First-principles data

1. Ca$_2$Sb (space group P4/nmm, No. 129): r²SCAN+rVV10 states at the Fermi level per eV per atom of its element (Ca 3d) 0.12, states at the Fermi level per eV per atom of its element (Sb 5s) 0.005, states at the Fermi level per eV per atom of its element (Sb 5p) 0.049
2. Sc$_4$AgIn$_3$ (space group P4/mmm, No. 123): r²SCAN reflectance (450 nm) 50 %, reflectance (550 nm) 50 %, reflectance (633 nm) 49 %, reflectance (650 nm) 50 %